{"compound": "reaction Ru(C6H6)* + O* → Ru* + cyclo[CH(O)CHCHCHCHCH]* on Ru(10-11)", "method": "harmonic transition-state theory on r²SCAN+rVV10//rev-vdW-DF2", "remark": "the same calculation in rev-vdW-DF2 missed its lab check on barriers; the saddle is only one stage's, and another may be higher; DFT didn't follow the whole path", "log10 of the forward reaction rate per site in s⁻¹ at unit coverages and 200 °C": -13.1, "log10 of the forward reaction rate per site in s⁻¹ at unit coverages and 300 °C": -8.4, "log10 of the forward reaction rate per site in s⁻¹ at unit coverages and 400 °C": -5.2, "common logarithm of the rate constant of the back reaction in s⁻¹ per site, at 300 °C and unit coverages": -0.5}
{"compound": "low-density amorphous InGaZnO4 (5.24 g/cm³)", "system": "O atom (bonded to 1 In and 3 Zn; 3.55 Å from the defect) at an O vacancy (charge 0; the missing O was bonded to 2 In and 2 Zn; nearest metals In at 2.1 Å, In at 2.1 Å, Zn at 2.5 Å, Zn at 2.6 Å and Ga at 3.7 Å)", "method": "HSE06 on r²SCAN geometries", "remark": "such values missed their lab check; a learned potential made the glass; includes a lasting rearrangement of the glass; the sign means little, as η is near 1", "C_Q(¹⁷O) [MHz]": -3.14}
{"compound": "vacuum-separated HfO2 (101) slab containing 6 cation planes and constructed from the tetragonal structure (space group P42/nmc)", "system": "indexed on a 3.6 × 3.6 × 5.2 Å cell, bare, doped with 1 N for O and 1 F for O per 45 Å² cell, dopants in the second cation layer", "method": "r²SCAN on r²SCAN+rVV10 geometries", "remark": "not checked against measurements; includes the doped film's leaving its phase", "solution energy (taking up HF and NH3 and giving off H2O) [eV per N]": 0.736, "doping-induced change in the vacuum level difference (dopant-side surface minus opposite surface) [eV]": -2.39}
{"compound": "layered hexagonal AlN (layers constrained to be planar) with 16.7% of all cations replaced by In, exclusively in alternate basal planes", "system": "stress-free, Al40In8N48 cell", "method": "r²SCAN", "remark": "not checked against measurements", "a-axis lattice parameter [Å]": 3.366, "lattice constant c [Å]": 4.334}
{"compound": "vacuum-separated ZrO2 (201) slab containing 7 cation planes and constructed from the antipolar orthorhombic structure (space group Pbca)", "system": "indexed on a 10.1 × 5.3 × 5.1 Å cell, bare", "method": "r²SCAN+rVV10", "remark": "not checked against measurements; the k-mesh can miss a band edge", "IP (average of both sides) [eV]": 6.06, "EA (average of both surfaces) [eV]": 1.94, "calculated band gap E_g (counting any surface states) [eV]": 4.1}
{"compound": "single Cu atom on freestanding 1T-SnS2 monolayer with one S vacancy in the top S layer", "system": "where it lands from above, in a periodic sheet of 47 atoms", "method": "r²SCAN+rVV10", "highest occupied eigenvalue aligned to the electrostatic vacuum potential on the atom's side [eV]": -5.76, "LUMO energy relative to the vacuum level on the atom's side [eV]": -5.44}
{"compound": "reaction MoCp(CO)2(NO)* + O* → MoCp(CO)(NO)* + CO2* on Mo(110)", "method": "rev-vdW-DF2", "remark": "this method missed its lab check; only an estimate, as no saddle converged", "reaction barrier referenced to the separately adsorbed reactants [eV]": 2.23}
{"compound": "initially bare Cu(111), after adding 9.1 Cl per nm²", "system": "one impact of a neutral 25 eV Ar atom, incident along the normal, aimed at a point 0.1 Å from the middle of the widest gap between the top atoms, on a line that passes 0.09 Å from Cu 0.5 Å below the top and 1.39 Å from Cu 2.5 Å below the top, slab at 0 K", "method": "r²SCAN molecular dynamics", "remark": "one trajectory, not a mean", "kinetic energy of the retained atoms at the end of the 182 fs run [eV]": 7.30, "final potential energy gain after 182 fs [eV]": 8.63, "energy dissipated by the damping representing the surrounding solid by the end of the 182 fs run [eV]": 5.93}
{"compound": "Ca2Rh5B4", "space_group": "Fmmm", "system": "r2SCAN structure, axes a < b < c", "method": "r²SCAN + Boltzmann transport with a constant relaxation time", "remark": "this method missed its lab check on Hall coefficients for a constant mean free path", "ordinary R_H at 295 K (H ∥ a, low-field limit, negative if electron-like) [×10⁻¹⁰ m³/C]": 4.07, "ordinary low-field Hall coefficient R_H for B ∥ b at 295 K (negative for electrons) [×10⁻¹⁰ m³/C]": 6.59, "low-field ordinary Hall coefficient R_H at 295 K for B ∥ c [×10⁻¹⁰ m³/C]": 4.91, "low-field ordinary Hall constant at 295 K, averaged over field directions (positive if hole-like) [×10⁻¹⁰ m³/C]": 5.19}
{"compound": "Si(110), with one H on each top Si atom", "system": "etch step (*Si)(*SiH)SiF2 + HF(g) + NH3(g) → (*SiH)SiF3 + *SiH + NH3(g) (HF breaking the Si-Si back bond, with NH3 as the proton's relay; once the site has reacted with 1 HF), 1.25 nm² cell", "method": "transition-state theory on HSE06-D3(BJ)//r²SCAN+rVV10 with a ωB97M-V cluster correction", "remark": "r2SCAN+rVV10 missed its lab check on barriers", "log10 of the rate constant of crossing the barrier in s⁻¹ (from an intermediate, 25 °C)": 10.5, "log10 of the rate constant of crossing the barrier in s⁻¹ (from an intermediate, 250 °C)": 11.4, "log10 of the rate constant of crossing the barrier in s⁻¹ (from an intermediate, 600 °C)": 11.9}
{"compound": "α-cristobalite SiO2(101) with 4.9 single silanols per nm²", "system": "gain peak (mostly the antisymmetric Si-H stretch of SiH2 bonded to I and O) in the infrared difference spectrum (after less before, reacting groups only, field normal to the surface, 20 cm-1 line width) of the step O-H* + SiH2I2 → O-SiH2I* + HI, 1.6 nm² cell", "method": "r²SCAN+rVV10", "remark": "not checked against measurements; the product may have lower forms", "increase in infrared intensity per cell (equivalent single line of the same height) [km/mol]": 12}
{"compound": "gaseous acetone", "system": "C atom (bonded to 3 H and C; one of 2 alike), isolated molecule", "method": "r²SCAN on r²SCAN+rVV10 geometries", "C Bader charge (ground state) [e]": -0.04, "Q_Bader of C (final state, incl. core-hole charge) [e]": -1.11}
{"compound": "a-SiCN:H (39 at.% H, Si36N22C28H54)", "system": "reaction Si-H + HF → Si-F + H2 of one molecule with one Si-H bond, at one 1.49 Å bond picked as typical, with the attacked Si bonded to 1 H and 3 C, and the leaving H to 1 Si, with the molecule beside it, before it reacts", "method": "r²SCAN+rVV10", "remark": "the glass is a bond-switching model", "attacked-Si Bader charge [e]": 2.74, "partial charge (Bader) on the leaving H [e]": -0.66, "Bader charge on the F atom of the molecule [e]": -0.79, "QTAIM charge of the transferred H atom [e]": 0.70}
{"compound": "H adsorbed on clean Al(100), coverage 6.3 nm⁻²", "system": "1.27 nm² cell", "method": "rev-vdW-DF2//r²SCAN+rVV10", "remark": "r2SCAN+rVV10 missed its lab check on level shifts", "Φ [eV]": 4.37, "ΔΦ relative to the unmodified surface [eV]": -0.07}
{"compound": "Na on W's site in amorphous WN", "system": "mean over sites", "method": "PBEsol on r²SCAN geometries", "remark": "not checked against measurements; a learned potential made the glass", "E_sub (vs. bulk Na and bulk W) [eV]": 0.69}
{"compound": "gas-phase reaction TeCl(NCO) → TeCl + NCO", "method": "ωB97M-V//PBE0-D3(BJ)", "remark": "not checked against measurements; spin-orbit coupling is treated only roughly", "reaction enthalpy for bond cleavage at 298 K [kJ mol⁻¹]": 237.1, "Gibbs free energy of reaction at 298 K and 1 bar [kJ mol⁻¹]": 198, "Gibbs free energy of reaction at 500 K and 1 bar [kJ mol⁻¹]": 170, "Gibbs free energy of reaction at 700 K and 1 bar [kJ mol⁻¹]": 142}
{"compound": "OH-terminated α-Al2O3(0001) with 15.3 bridging OH nm⁻²", "system": "gain peak (mostly the bend of OH bonded to two Al and Hf; the higher in wavenumber of 2 such) in the infrared difference spectrum (after less before, reacting groups only, field normal to the surface, 20 cm-1 line width) of the step O-H* + HfI4 → O-HfI3* + HI, 1.4 nm² cell", "method": "r²SCAN+rVV10", "remark": "not checked against measurements; the product may have lower forms", "increase in infrared intensity per cell (equivalent single line of the same height) [km/mol]": 77}